Calculated properties

When a neutral missing As atom (site 4 of 4) in tetragonal Al6GaAs7 (space group I-4m2) (28-atom simulation cell, with respect to the elemental phases) is calculated with HSE06 (remark: doubtful: it includes the strain energy of another functional's geometry), the E_f is 4.23 eV.

When monoclinic SnNiAuIn (space group C2/m) is calculated with PBEsol, the atomic volume is 19.2 Å³ per atom.